DFT results

* ordered In0.25Al0.75As0.5Sb0.5 (Pmm2): PET-MAD-S 1.6 (machine-learned potential) shear modulus (Hill average) 29.36 GPa, Young's modulus (Hill average) 74.94 GPa, Poisson's ratio (Hill average) 0.276, Vickers hardness (empirical estimate) 4.434 GPa, longitudinal speed of sound in a polycrystal 4.609 km/s, transverse speed of sound in a polycrystal 2.564 km/s